Computed values

PBEsol ΔSCF on r²SCAN+rVV10 geometries run on am-HfO2 with a surface OH concentration of 6.7 per nm², N atom (in C8H25HfN4; bonded to 2 C and Hf; one of 2 alike) of reacted Hf(NMe2)4 (turned into C8H25HfN4 (with H from the slab, on Hf and O)), 0.84 nm⁻² coverage (remark: its lab check passed, but had no case like this; one small patch, and a learned potential made the glass; other products may be lower) finished: BE(N 1s) relative to E_vac of the surface prior to adsorption (single-line experimental calibration) = 402.48 eV
transition-state theory on rev-vdW-DF2//r²SCAN+rVV10 run on clean molybdenum (110) surface, reaction MoO2Cl2 → MoO2Cl* + Cl* at a full inhibitor layer of acetylacetone (enol) (bound by Hacac → C5H7O2* + ½ H2; 3.3 per nm²), less one molecule per cell,, supercell area 1.54 nm², p_gas = 10 Pa (remark: not checked against measurements; from a constrained structure, not a true saddle; its electronic state is in doubt; with estimated vibrations) finished: log10 of the first-order rate constant for reaction of the adsorbed species, in s⁻¹, at 400 °C = 8.2
LAK on r²SCAN geometries run on amorphous 4:2:3 indium-gallium-zinc oxide, O atom (bonded to 3 Ga and 1 Zn; 4.00 Å from the defect) at interstitial H (charge -1; as a hydroxyl; nearest metals Zn at 2.7 Å, Ga at 2.7 Å, Zn at 2.7 Å, In at 2.8 Å and In at 3.0 Å) (remark: such values missed their lab check; a learned potential made the glass; metals trap two of the electrons, and in HSE06 such forms are almost never as stable as charge +1; includes a lasting rearrangement of the glass) finished: ¹⁷O quadrupolar coupling constant C_Q = 2.34 MHz
PBE0-D3(BJ) run on the gas-phase reaction SnEt4 + H2S → SnEt3(SH) + C2H6 (remark: not checked against measurements) finished: enthalpy change of the reaction at 298 K = -99.5 kJ mol⁻¹, entropy of reaction at 298 K and 1 bar = 16 J/(mol K)
ωB97M-V//ωB97X-D3(BJ) run on dissociative electron ionisation of isolated Co(CO)2(NO)(OH2) (products: Co(CO)(NO)(OH2), CO⁺, 2 e⁻) (remark: not checked against measurements; spin-contaminated) finished: Eth (thermochemical, 0 K) = 15.22 eV
r2SCAN run on amorphous In-Ga-Zn oxide (In:Ga:Zn = 5:1:3), O atom (bonded to 2 In and 2 Zn; to 1 In and 2 Zn without the defect; 3.45 Å from the defect) at an O vacancy (charge +2; the missing O was bonded to 1 Ga and 2 Zn; nearest metals Zn at 2.4 Å, Ga at 2.5 Å, Zn at 2.7 Å, Zn at 3.0 Å and Zn at 3.4 Å) (remark: such values missed their lab check; a learned potential made the glass; includes a lasting rearrangement of the glass) finished: ¹⁷O quadrupolar coupling constant C_Q = -2.50 MHz, asymmetry ηQ of the quadrupole coupling tensor = 0.36
detailed balance with unit sticking on optB88-vdW//rev-vdW-DF2 run on EtCpH adsorbed on Si-terminated NiSi2(111), EtCpH: 1-ethylcyclopentadiene (remark: the same calculation in rev-vdW-DF2 missed its lab check on binding energies) finished: log₁₀ of the desorption rate coefficient in s⁻¹ at 200 °C = 3.5, log₁₀ of the desorption rate coefficient in s⁻¹ at 300 °C = 6.1, log₁₀ of the desorption rate coefficient in s⁻¹ at 400 °C = 7.9
r²SCAN+rVV10 run on Zn on Sn's site in free-standing monolayer SnSe (puckered) finished: stable charge state at midgap Fermi level = 0.00 e
PBE0-D3(BJ)//ωB97X-D3(BJ) run on SnF4 + C2H4 dissociation channel of the isolated SnF4(C2H4) molecule (remark: not checked against measurements) finished: energy required to break the bond at T = 0 K = 0.37 eV
r2SCAN run on Ga DB backed by three N atoms near the interface of SiO2 with the polar faces of Al0.25Ga0.75N, 0.6 Å into the Al0.25Ga0.75N from interface 1, the metal face, (0001), of Al0.25Ga0.75N against SiO2, total charge 0, reaction: Ga• + HCl → Ga-Cl + H (remark: one path at one site in one model; the released atom ends up bonded, not free; an end point may not be fully relaxed; may include a change elsewhere in the stack; not checked against measurements) finished: energy of the final state with respect to the neutral dangling bond plus free HCl = -0.22 eV, total-energy change from separated reactants to separated products = 0.76 eV
PBE0-D3(BJ)//ωB97X-D3(BJ) run on gaseous Cu(NH3), name: amminecopper (remark: not checked against measurements) finished: vertical IE = 5.95 eV, adiabatic ionization energy = 5.86 eV, vertical electron affinity (VEA) = 0.31 eV
HSE06 run on wz-AlN:Zn,Zr with 12.5% Zn and 12.5% Zr as percentages of all cation sites, relaxed lattice parameters and positions (zero stress), one Al36Zn6Zr6N48 SQS, no configurational averaging (remark: this method missed its lab check) finished: calculated VBM–CBM gap (counting any defect levels) = 3.0 eV
r2SCAN run on layered hexagonal Al0.75Sc0.25N doped with 16.7 cat% La, held flat, in-plane cell vectors of the wurtzite phase's (0001) plane scaled by -2% biaxial strain, one special quasi-random Al28Sc12La8N48 cell (remark: not checked against measurements) finished: unit-cell parameter a = 3.302 angstrom, cell length c = 5.493 angstrom
r2SCAN run on amorphous In-Ga-Zn oxide (In:Ga:Zn = 4:1:1), In atom (bonded to 6 O; 3.60 Å from the defect) at interstitial H (charge -1; as H on metal; nearest metals In at 1.7 Å, In at 2.1 Å, In at 3.1 Å, Ga at 3.2 Å and Ga at 3.4 Å) (remark: such values missed their lab check, which had only other elements; a learned potential made the glass; usually not the lowest form at this charge) finished: C_Q(¹¹⁵In) = -141 MHz, asymmetry ηQ of the quadrupole coupling tensor = 0.13
a collision-limit estimate on PBE0-D3(BJ) run on the gas-phase reaction BCl3(NH2Me) → BCl3 + MeNH2 (remark: not checked against measurements) finished: upper bound on log10(k∞/s⁻¹) at 200 °C = 4.2, upper bound on log10(k∞/s⁻¹) at 300 °C = 6.7, upper bound on log10(k∞/s⁻¹) at 400 °C = 8.4
HSE06 on r²SCAN geometries run on amorphous InGaZnO4 generated with a cooling rate of 3 K/ps, Zn atom (bonded to 4 O; 3.76 Å from the defect) at interstitial H (charge +1; as a hydroxyl; nearest metals Zn at 2.3 Å, Ga at 2.4 Å, In at 2.5 Å, In at 2.8 Å and Zn at 3.0 Å) (remark: such values missed their lab check; a learned potential made the glass; includes a lasting rearrangement of the glass) finished: C_Q(⁶⁷Zn) = -22.1 MHz
B3LYP-D4/C-PCM run on second intermediate in the aqueous cleavage of the Al-O bond of Al(OH)2(H2O)-OSi(OH)3 (a cluster model of a silicate of Al) by HF with H3O⁺, 3 further explicit waters, etchant at 1 mol/L, its parts already together, a path on which the metal first binds the new group; at this point: with the bond whole and a new group other than water on the metal finished: Al–O_LG distance (LG: leaving group) = 1.997 angstrom, aluminum–fluorine distance in the new bond = 1.766 angstrom, angle of the new bond relative to the bond to the leaving group = 90 degrees
r²SCAN + Landauer transport run on W-W contact between bcc (110) faces with interfacial F at 7 at/nm², stacking from bottom to top, close-packed rows parallel (remark: this method missed its lab check on sharp joins of pure metals; an idealized interface) finished: resistance–area product (RA) = 1.22 fΩ m², mean electron reflectance = 49.4 %, G/A (Landauer) = 0.4049 ×10¹⁵ S/m²
PW6B95-D3(BJ)//ωB97X-D3(BJ) run on gas-phase reaction Zr(N(CH3)2)4 + cyclo[NHSiH2NHSiH2] → Zr(NHSiH2NHSiH2N(CH3)2)(N(CH3)2)3, second reactant: a molecular model of a silazane ring of two Si; surface modeled: silicon nitride (remark: not checked against measurements; the new group bends back onto the metal, which a surface may not allow; a structure keeps a stray imaginary mode) finished: ΔH of reaction at 298 K = -129.3 kJ mol⁻¹
r2SCAN run on alpha-quartz SiO2, (H_i + Ge_Si) complex, q = +1 (remark: such values missed their lab check) finished: initial-state chemical shift of the oxygen 1s binding energy for one atom 0.9 Å from the centre of the defect, referenced to the perfect lattice = 3.63 eV, initial-state chemical shift of the oxygen 1s binding energy for one atom 1.9 Å from the centre of the defect, referenced to the perfect lattice = 1.56 eV, initial-state chemical shift of the oxygen 1s binding energy for one atom 2.4 Å from the centre of the defect, referenced to the perfect lattice = 1.52 eV, initial-state chemical shift of the oxygen 1s binding energy for one atom 2.6 Å from the centre of the defect, referenced to the perfect lattice = 1.55 eV, initial-state chemical shift of the oxygen 1s binding energy for one atom 2.9 Å from the centre of the defect, referenced to the perfect lattice = 1.33 eV, initial-state chemical shift of the oxygen 1s binding energy for one atom 3.2 Å from the centre of the defect, referenced to the perfect lattice = 1.20 eV
HSE06 on r²SCAN geometries run on amorphous In-Zn oxide (In:Zn = 1:3), In atom (neighbours O at 2.11, 2.11, 2.13, 2.13 and 2.18 Å; nearest metal Zn at 3.00 Å; 3.53 Å from the defect) at interstitial H (charge 0; as H on metal; nearest metals Zn at 1.7 Å, Zn at 2.1 Å, Zn at 2.5 Å, Zn at 2.8 Å and Zn at 3.1 Å) (remark: a learned potential made the glass; the structure isn't a minimum in HSE06; this form is never the stable one in HSE06) finished: s contribution to the local spin moment in the PAW sphere = -0.001 electrons, atomic p spin population (PAW sphere) = -0.001 electrons, on-site d spin population (PAW sphere) = 0.001 electrons
r²SCAN+rVV10 run on Si2N2O in non-crystalline form, reaction Si-O + H2 → Si-H + H-O of one molecule with one Si-O bond, at the TS for a typical Si–O bond with length 1.65 Å and Si–O–Si angle 115°, attacked Si having 1 O and 3 N neighbors, leaving O having 2 Si (remark: a learned potential made the glass) finished: net charge on the attacked Si by Bader partitioning = 3.05 e, Bader charge on the leaving O atom = -1.56 e, Bader charge of the molecule-derived attacking H = -0.64 e, Bader charge q(H) of the transferred atom = 0.59 e
r2SCAN run on β-Si3N4 (P63/m), interstitial Rh, net spin 2 μB at charge +1 and 1 μB at charge 0 (remark: such energies were too low in their lab check) finished: vertical PL energy, conduction band electron captured by the defect at q = +1 = 1.67 eV, vertical absorption energy for exciting an electron from the defect at charge 0 to the conduction band = 3.60 eV, vertical PL energy, valence band hole captured by the defect at q = 0 = 1.39 eV, vertical hole photoionization energy of the defect in charge state +1 = 3.32 eV
r²SCAN + T-matrix and Boltzmann transport run on diamond (C), point defect As_C, charge state +1, free-carrier scattering neglected (remark: this method missed its lab check on dopants that give free carriers) finished: kL (300 K, defect conc. 1e17 cm⁻³) = 2320 W m-1 K-1, κ_lat(300 K) at a defect concentration of 1×10¹⁸ cm⁻³ = 2160 W m-1 K-1, phononic thermal conductivity at room temperature with 1 × 10¹⁹ defects per cubic centimetre = 1510 W m-1 K-1, lattice thermal conductivity at room temperature for a defect concentration of 1 × 10²⁰ cm⁻³ = 585 W m-1 K-1
r²SCAN+rVV10 run on free-standing (111) slab of polar orthorhombic (Pca21) ZrO2 with 5 cation layers, top and bottom surfaces each with 6 adsorbed H2O per 46 Å² cell, polar direction c (remark: not checked against measurements) finished: mean QTAIM charge of the cations in cation plane 1 from the surface at the positive end of the polarization = 2.69 e, mean QTAIM charge of the cations in cation plane 2 from the surface at the positive end of the polarization = 2.68 e, mean QTAIM charge of the cations in cation plane 3 from the surface at the positive end of the polarization = 2.68 e, mean QTAIM charge of the cations in cation plane 4 from the surface at the positive end of the polarization = 2.68 e, mean QTAIM charge of the cations in cation plane 5 from the surface at the positive end of the polarization = 2.69 e
harmonic transition-state theory on optB88-vdW//rev-vdW-DF2 run on PH2* dissociation to PH* + H* at the (211) surface of rhodium (remark: the same calculation in rev-vdW-DF2 missed its lab check on barriers; no saddle, as the path falls straight to the products) finished: log10 k_fwd (s⁻¹) at 200 °C = 9.5, log10 k_fwd (s⁻¹) at 300 °C = 10.0, log10 k_fwd (s⁻¹) at 400 °C = 10.3, 300 °C reverse rate constant per site at unit coverages, log10(k/s⁻¹) = -0.6
r²SCAN+rVV10 run on rock salt Al0.67Sc0.33N with Y on 12.5% of the cation sites, stress-free, one quasi-random Al26Sc16Y6N48 cell (remark: not checked against measurements) finished: unit-cell parameter a = 4.351 angstrom
ωB97M-V//ωB97X-D3(BJ) run on reaction GeHBr2⁺(g) → GeHBr(g) + Br⁺(g) (remark: not checked against measurements) finished: 0 K dissociation energy = 5.67 eV
transition-state theory on rev-vdW-DF2//r²SCAN+rVV10 run on bare (100) face of TiN, MoCl5 adsorbed on a full inhibitor layer of 1,3-dimethylimidazol-2-ylidene (bound by IMe → C5H7N2* + ½ H2; 3.4 per nm²), less one molecule per cell,, supercell area 1.78 nm², p_gas = 10 Pa (remark: not checked against measurements; its electronic state is in doubt; with estimated vibrations) finished: base-10 logarithm of the equilibrium fractional coverage of the intact adsorbate at 400 °C, without reactions = 0.0
RPBE//r²SCAN+rVV10 run on bare WC(0001), ending in W, reaction SiMe3(NMe2) → SiMe3* + NMe2* (SiMe3(NMe2) = (dimethylamino)trimethylsilane), surface cell area 0.88 nm² (remark: not checked against measurements) finished: ΔE_rxn (separated reactants → adsorbed products, surface annealed) = 0.07 eV
ωB97M-V without VV10//ωB97X-D3(BJ) run on gaseous Rh(NMe2)2, name: bis(dimethylamido)rhodium finished: dipole moment = 1.06 D
rev-vdW-DF2 run on reaction SiH3N(CH3)2* → SiH2N(CH3)2* + H* on Ni-terminated δ-Ni2Si(100) (axes b < a < c) precovered with 1.3 iPr-amd per nm², 1.57 nm² cell, iPr-amd: N,N'-diisopropylacetamidinate (remark: this method missed its lab check on clean surfaces' barriers; the layer rearranges into a higher form than its reference, and a lower one may exist; the clean surface's cell may differ in width) finished: transition-state destabilisation relative to the clean surface, both energies referenced to the gas (positive = less stable) = 0.63 eV